Q: What does r²SCAN+rVV10 with HSE06 band edges give for Ge vacancy in AgCuCdGeSe4 (I-4) (in the growth that favours it most)?
A: The formation energy at the VBM for charge state +2 is 2.77 eV and the formation energy at the VBM for charge state -3 is 5.54 eV.

Task: estimate the r²SCAN+rVV10 with HSE06 band edges result for the point defect V_Te in ZnTe (F4̄3m) (in the growth that favours it most).
Answer: formation energy at the VBM for charge state +2 0.81 eV, formation energy at the VBM for charge state +1 2.03 eV and formation energy at the VBM for charge state 0 2.45 eV